{"compound": "Si substituting for Ni at the Σ9 (221)[1-10] symmetric tilt grain boundary in CsCl-type NiAl", "system": "substituting for Ni 2.8 Å from the boundary plane, one solute atom per 0.74 nm²", "method": "r2SCAN meta-GGA", "remark": "not checked against measurements", "segregation energy from a substitutional site in bulk NiAl (negative if bound) [eV]": -1.08}